Simulation summary

compound, system, functional, remark, "Ge 3d5/2 core-level binding energy (CLBE, from the surface's pre-adsorption vacuum level, aligned to one measured peak) [eV]", ΔEB(Ge 3d5/2) relative to the substrate line [eV], initial-state contribution to the Ge 3d5/2 core-level shift relative to the substrate peak [eV], Ge 3d5/2 core-level shift from the substrate line (final-state part only) [eV]
"bare Ge(100), with buckled dimers (p(2×2))", "surface Ge atom (bonded to 2 Ge, and to N of the adsorbate; 0.2 Å above the adsorbate-free surface's top heavy atom) beside reacted NH (inserted into a surface Ge-Ge bond), coverage 0.78 per nm²", r²SCAN ΔSCF on r²SCAN+rVV10 geometries, a 3p hole stands in for the 3d one; other products may be lower, 33.67, -0.13, -0.33, 0.20